Simulation summary

## VCo$_3$ [Pm$\bar{3}$m, No. 221], Pb-for-vanadium substitution, substituted fraction x = 1/8
optB88-vdW results
density of states within about 0.4 eV of the Fermi level: 1.121 states/eV per atom